Ti2MnFe [Pm-3m]
functional: HISS
average DOS within approximately ±0.4 eV of the Fermi level: 0.193 states/eV per atom
spin polarization near EF: -18.34 %
maximum spin magnetic moment on a single atom: 3.682 μB

Hf6SnBi2 [P-62m], under uniaxial strain of +3% in the [0001] direction, other dimensions fixed
functional: HSE06 hybrid DFT
calculated energy gap: 0.00 eV